Calculated properties

crystal	symmetry	case	functional	remark	result
wurtzite magnesium sulphide	-	+1.6% (0001) biaxial strain	PBE	-	energy relative to the unstrained cell 3.044 meV/atom; mean in-plane stress, positive in tension 1.390 GPa
Bi6TeSe5	P3m1	+1% biaxial strain in the (0001) plane	PBE+D3(BJ)	-	energy relative to the unstrained cell 1.353 meV/atom; mean in-plane stress, positive in tension 0.735 GPa
WTi₃O₈	C2/m	(010) in-plane biaxial strain of +2.25%, no out-of-plane cell relaxation	LDA	doubtful	energy relative to the unstrained cell 17.71 meV/atom; mean in-plane stress, positive in tension 11.27 GPa
BiSbSe2Te	R3m	+1.5% biaxial strain in the (0001) plane	PBE+D3(BJ)	-	energy relative to the unstrained cell 3.034 meV/atom; mean in-plane stress, positive in tension 1.108 GPa
Cs₂PbSnBr₆	P4/mmm	(110) in-plane biaxial strain of +2.4%, no out-of-plane cell relaxation	PBE	-	energy relative to the unstrained cell 6.089 meV/atom; mean in-plane stress, positive in tension 0.912 GPa
Li₂CdSiSe₄	I4̄	(001) in-plane biaxial strain of +2.4%, no out-of-plane cell relaxation	PET-OMat-S (machine-learned potential)	-	energy relative to the unstrained cell 5.891 meV/atom; mean in-plane stress, positive in tension 1.493 GPa
ordered In₀.₇₅Ga₀.₂₅Te	I422	+4.5% (001) biaxial strain	PET-MAD-S 1.6 (machine-learned potential)	-	energy relative to the unstrained cell 15.14 meV/atom; mean in-plane stress, positive in tension 1.563 GPa
Ag6GaBi	Pmm2	-2.25% biaxial strain in the (001) plane, other dimensions held	PBEsol	doubtful	energy relative to the unstrained cell 12.38 meV/atom
14H-silicon carbide	P3m1	(101̄0) in-plane biaxial strain of +1.5%, no out-of-plane cell relaxation	r2SCAN	doubtful	energy relative to the unstrained cell 8.341 meV/atom
chalcopyrite copper gallium disulfide	I4̄2d	(100) in-plane biaxial strain of +2.4%, no out-of-plane cell relaxation	PBEsol	-	energy relative to the unstrained cell 11.79 meV/atom; mean in-plane stress, positive in tension 4.141 GPa
ScCo₄Al₈	I4/mmm	+1.6% (110) biaxial strain	PET-OMat-S (machine-learned potential)	-	energy relative to the unstrained cell 5.346 meV/atom; mean in-plane stress, positive in tension 3.774 GPa
BaSrO2	R-3m	-3% biaxial strain in the (0001) plane	MACE-MPA-0 (machine-learned potential)	-	energy relative to the unstrained cell 16.76 meV/atom; mean in-plane stress, positive in tension -4.787 GPa